First-principles data

- NaCl-type BaO, (001)-plane biaxial strain: +1%: PBEsol (remark: doubtful: two programs disagree under PBEsol) lowest q = 0 optical phonon frequency ν_opt (minus sign if imaginary) 61.83 cm^-1
- monoclinic MgAuGaSe3 (#8): LDA (remark: doubtful: it includes the strain energy of another functional's geometry) ΔE_f -0.57 eV atom⁻¹
- trigonal Al3As2Sb (#156): PBEsol+D3 ΔE_f -0.30 eV atom⁻¹
- HfNb2Ni6Ga3 (Immm): HSE06 calculated E_gap 0.00 eV
- tetragonal Hf3TaCN3 (#123): r2SCAN ΔE_f -1.58 eV atom⁻¹
- tetragonal Co5Al4Ge (#123), uniaxial [001] strain of +1%: r2SCAN DOS near E_F (about ±0.2 eV) 0.331 states/eV per atom, spin polarization near the Fermi level 31.63 %, largest local spin magnetic moment μ_spin 0.760 μB, elastic strain energy 0.855 meV per atom, longitudinal stress in uniaxial tension (+) or compression (−) 2.228 GPa
- BeZn2Se3 (Imm2): HISS+SOC calculated E_gap 3.45 eV
- tetragonal ordered Zr0.5Ti1.5Ta (#123): PBEsol compression modulus 127 GPa